LAK run on PtGaAl (R-3m) finished: electronic DOS in a window of about ±0.2 eV centered on the Fermi energy = 0.359 states/eV per atom
r2SCAN meta-GGA run on Ga2AlPSb2 (P3m1), +2.25% biaxial (0001) strain at constant perpendicular cell length finished: electronic DOS in a window of about ±0.2 eV centered on the Fermi energy = 0.037 states/eV per atom, strain energy = 11.22 meV/atom, average in-plane normal stress (+ tensile, − compressive) = 2.951 GPa
DFT-LDA run on ScTaB2 (Pmn21), under uniaxial strain of +1.5% in the [010] direction finished: electronic DOS in a window of about ±0.2 eV centered on the Fermi energy = 0.524 states/eV per atom
AM05 run on ordered Ca0.5Sr0.5SnSe3 (Imm2) finished: electronic DOS in a window of about ±0.2 eV centered on the Fermi energy = 0.172 states/eV per atom